Calculated properties

At the MACE-MPA-0 (machine-learned potential) level, Zr<sub>2</sub>TaVN<sub>4</sub> in P3m1, #156 shows a bulk modulus of 257 GPa.

According to GGA-PBEsol, Ni2Ag3 in R-3m has a bulk modulus of 151 GPa.

At the PET-OMAD-S (machine-learned potential) level, Ga<sub>2</sub>AlN<sub>2</sub>P in P3m1, #156 shows a bulk modulus of 133 GPa.

At the GGA-PBEsol level, FrCs2K3Br6 in C2/m shows a bulk modulus of 14 GPa.

According to GGA-PBEsol, Ti<sub>2</sub>Ru<sub>3</sub>AgAl<sub>2</sub> in P4/mmm, #123 has a bulk modulus of 190 GPa.

According to MACE-MPA-0 (machine-learned potential), Sr<sub>4</sub>PdPt<sub>3</sub>As<sub>4</sub> in C2, #5 has a bulk modulus of 68 GPa.

At the r²SCAN level, NiSbAs in P2<sub>1</sub>/c, #14 shows a bulk modulus of 109 GPa.

According to HSE12s, NiLa<sub>3</sub>O in Pm-3m, #221 has a bulk modulus of 70 GPa.

At the GGA-PBEsol level, CaSn<sub>2</sub>S<sub>3</sub> in I4/mmm, #139 shows a bulk modulus of 60 GPa.

According to PET-MAD-S 1.6 (machine-learned potential), La<sub>2</sub>Pt<sub>4</sub>Zn<sub>3</sub>Ag in C222, #21 has a bulk modulus of 112 GPa.

According to GGA-PBEsol, BeAg2SnS4 in I-42m has a bulk modulus of 70 GPa.

At the GGA-PBEsol level, PdAl<sub>2</sub> in Fm-3m, #225 shows a bulk modulus of 120 GPa.